Computed values

Q: What does r²SCAN give for Ru on Si's site at the 30° Shockley partial in Si (Fd-3m) (Burgers vector 1/6⟨112⟩, line along ⟨110⟩, glide plane (111), core structure: glide set, with its core atoms paired along the line, one defect per 15.4 Å of line) (remark: this method missed its lab check)?
A: The binding energy to the dislocation (positive if they attract, charge 0) is 0.08 eV.

Task: estimate the HSE06 on r2SCAN geometries result for Si on In's site at the P core of the perfect 60° dislocation in InP (F-43m) (Burgers vector 1/2⟨110⟩, line along ⟨110⟩, glide plane (111), core structure: glide set, with a 5/7 ring and a single period, one defect per 16.7 Å of line) (remark: the same calculation in r2SCAN missed its lab check in Si; includes the potential of a charged line, which depends on the cell).
Answer: binding energy to the dislocation (positive if they attract, charge +1) 0.86 eV

Q: What does HSE06 on r2SCAN geometries give for As on Ga's site at the As core of the Lomer edge dislocation in GaAs (gallium arsenide) (F-43m) (Burgers vector 1/2⟨110⟩, line along ⟨110⟩, glide plane (001), core structure: 5/7 ring, one defect per 16.0 Å of line) (remark: the same calculation in r2SCAN missed its lab check in Si; a lower bound; the crystal between the cell's cores is strongly sheared)?
A: The binding energy to the dislocation (positive if they attract, Fermi level 47% of the way up the gap, charge 0 at the core and +1 in the bulk) is 0.84 eV.

Q: What does r²SCAN give for Al on Si's site at the C core of the 90° Shockley partial in SiC (F-43m) (Burgers vector 1/6⟨112⟩, line along ⟨110⟩, glide plane (111), core structure: glide set, with the double-period reconstruction, one defect per 12.3 Å of line) (remark: this method missed its lab check in Si)?
A: The binding energy to the dislocation (positive if they attract, charge -1) is 0.51 eV.